Computed values

formula, space group, case, theory, remark, result
orthorhombic CrFe2 (0 0 1) surface, Fmmm, 5.9 Å film, PBEsol, not the ground state, average distance from each atom to its closest neighbor 2.384 Å; geometric slab thickness excluding atomic radii 3.834 Å; min. internuclear distance 2.384 Å
ThSi2-type BaGe2 (1 1 0) surface, I41/amd, 8.3 Å film, PBEsol, -, average distance from each atom to its closest neighbor 2.745 Å; geometric slab thickness excluding atomic radii 6.688 Å; min. internuclear distance 2.413 Å
Ga3AlAs4, Cm, "(010) surface, 7.9 Å film", LDA, -, average distance from each atom to its closest neighbor 2.411 Å; geometric slab thickness excluding atomic radii 6.430 Å; min. internuclear distance 2.390 Å
monoclinic NbReSi4 (1 0 0) surface, C2/m, 11.9 Å film, PBE, -, average distance from each atom to its closest neighbor 2.529 Å; geometric slab thickness excluding atomic radii 10.83 Å; min. internuclear distance 2.417 Å
trigonal Sc2AlN3 (10-10) surface, P-3m1, 13.4 Å film, PBE, -, average distance from each atom to its closest neighbor 2.058 Å; geometric slab thickness excluding atomic radii 12.17 Å; min. internuclear distance 1.893 Å
orthorhombic HfZrO4 (0 1 0) surface, Pmmn, 7.2 Å film, PBE, -, average distance from each atom to its closest neighbor 2.023 Å; geometric slab thickness excluding atomic radii 5.716 Å; min. internuclear distance 2.001 Å
orthorhombic AgCu2Sn (1 0 0) surface, Pmn21, 8.9 Å film, PBEsol, -, average distance from each atom to its closest neighbor 2.651 Å; geometric slab thickness excluding atomic radii 6.925 Å; min. internuclear distance 2.590 Å
rhombohedral W6Cr7 (10-11) surface, R-3m, 12.4 Å film, PBE, doubtful, average distance from each atom to its closest neighbor 2.458 Å; geometric slab thickness excluding atomic radii 11.33 Å; min. internuclear distance 2.190 Å
TiO2-B (1 1 0) surface, -, 10.6 Å film, LDA, -, average distance from each atom to its closest neighbor 1.811 Å; geometric slab thickness excluding atomic radii 9.679 Å; min. internuclear distance 1.745 Å
ScSb, -, "(001) film, about 12 Å thick, with Al for the outermost Sc", PBE, -, average distance from each atom to its closest neighbor 2.876 Å; thickness excluding van der Waals radii 9.412 Å; nearest-neighbor distance between a substituted site and the rest of the film 2.775 Å
fluorite-type CoSi2 (1 1 1) surface, Fm-3m, 12.3 Å film, PBEsol, -, average distance from each atom to its closest neighbor 2.281 Å; geometric slab thickness excluding atomic radii 10.45 Å; min. internuclear distance 2.265 Å
Li3N, P6/mmm, "(10-10) surface, 12.5 Å film", PBEsol, -, average distance from each atom to its closest neighbor 2.005 Å; geometric slab thickness excluding atomic radii 11.50 Å; min. internuclear distance 1.925 Å
stishovite (SiO2), -, "(1 1 0)-oriented surface, 15.0 Å film", PBE, -, average distance from each atom to its closest neighbor 1.751 Å; geometric slab thickness excluding atomic radii 14.38 Å; min. internuclear distance 1.680 Å
orthorhombic Ag2S (0 1 0) surface, Cmcm, 6.9 Å film, r2SCAN, -, average distance from each atom to its closest neighbor 2.403 Å; geometric slab thickness excluding atomic radii 6.690 Å; min. internuclear distance 2.372 Å
rhombohedral Al5PAs4 (11-20) surface, R3m, 8.0 Å film, PBE, -, average distance from each atom to its closest neighbor 2.426 Å; geometric slab thickness excluding atomic radii 6.604 Å; min. internuclear distance 2.336 Å
tetragonal BaCu2As2 (1 0 0) surface, I4/mmm, 4.2 Å film, PBEsol, -, average distance from each atom to its closest neighbor 2.530 Å; geometric slab thickness excluding atomic radii 2.101 Å; min. internuclear distance 2.383 Å
rhombohedral CuAgBr2 (11-20) surface, R3m, 4.1 Å film, PBEsol, -, average distance from each atom to its closest neighbor 2.406 Å; geometric slab thickness excluding atomic radii 2.693 Å; min. internuclear distance 2.345 Å
monoclinic MnFeGe2 (1 0 0) surface, P21, 13.9 Å film, PBEsol, -, average distance from each atom to its closest neighbor 2.381 Å; geometric slab thickness excluding atomic radii 12.67 Å; min. internuclear distance 2.342 Å
orthorhombic CdAs (0 1 0) surface, Pbca, 11.7 Å film, PBEsol, -, average distance from each atom to its closest neighbor 2.547 Å; geometric slab thickness excluding atomic radii 9.472 Å; min. internuclear distance 2.456 Å
monoclinic CsInTe3 (0 1 0) surface, P21/c, 6.6 Å film, PBEsol, -, average distance from each atom to its closest neighbor 2.975 Å; geometric slab thickness excluding atomic radii 5.255 Å
Ag (0 0 1) surface, -, 4.1 Å film, PBEsol, -, average distance from each atom to its closest neighbor 2.827 Å; geometric slab thickness excluding atomic radii 1.972 Å; min. internuclear distance 2.827 Å
InGaS3, R32, "(10-10) surface, 7.4 Å film", PBE, -, average distance from each atom to its closest neighbor 2.390 Å; geometric slab thickness excluding atomic radii 7.437 Å; min. internuclear distance 2.285 Å
PdNiInSb, -, "film, in (100) orientation,, about 7 Å thick (on the ordered crystal's own axes), with Ga for the outermost In", PBEsol, -, average distance from each atom to its closest neighbor 2.484 Å; thickness excluding van der Waals radii 5.753 Å; nearest-neighbor distance between a substituted site and the rest of the film 2.461 Å
tetragonal TaGa2Al (1 0 0) surface, I-4m2, 5.7 Å film, PBEsol, -, average distance from each atom to its closest neighbor 2.690 Å; geometric slab thickness excluding atomic radii 3.915 Å; min. internuclear distance 2.607 Å
tetragonal LiSr2ReO6 (1 0 0) surface, I4/m, 8.3 Å film, PBEsol, -, average distance from each atom to its closest neighbor 1.947 Å; geometric slab thickness excluding atomic radii 8.057 Å; min. internuclear distance 1.763 Å
monoclinic Sr2InSbN4 (1 0 0) surface, C2/m, 17.4 Å film, PBE, -, average distance from each atom to its closest neighbor 2.308 Å; geometric slab thickness excluding atomic radii 16.60 Å; min. internuclear distance 2.118 Å
monoclinic NbWS4, Pm, "atomically thin sheet, 2 layers", PBE+D3(BJ), -, average distance from each atom to its closest neighbor 2.420 Å; thickness excluding van der Waals radii 9.076 Å; mean layer spacing 5.910 Å
CaMn2PAs, P3m1, "(11-20) surface, 7.5 Å film", LDA, -, average distance from each atom to its closest neighbor 2.344 Å; geometric slab thickness excluding atomic radii 6.049 Å; min. internuclear distance 2.207 Å
Al2AsSb, R3m, "(11-20) surface, 10.6 Å film", PBE, -, average distance from each atom to its closest neighbor 2.522 Å; geometric slab thickness excluding atomic radii 9.298 Å; min. internuclear distance 2.447 Å
orthorhombic Ag2CuSb (1 0 0) surface, Pmn21, 9.2 Å film, PBEsol, -, average distance from each atom to its closest neighbor 2.703 Å; geometric slab thickness excluding atomic radii 7.037 Å; min. internuclear distance 2.629 Å
tetragonal HfZr2CN2 (1 1 0) surface, I4mm, 9.2 Å film, PBE, -, average distance from each atom to its closest neighbor 2.206 Å; geometric slab thickness excluding atomic radii 7.102 Å; min. internuclear distance 2.100 Å
orthorhombic W3Mo2 (0 1 0) surface, Fmmm, 8.9 Å film, PBEsol, -, average distance from each atom to its closest neighbor 2.659 Å; geometric slab thickness excluding atomic radii 6.556 Å; min. internuclear distance 2.646 Å